Calculated properties

Task: estimate the rVV10 result for a two-dimensional (2D) nanosheet of ordered NiSe₀.₅S₁.₅ [P3̄m1] (N = 2 layers).
Answer: DOS near E_F (about ±0.2 eV) 0.456 states/eV per atom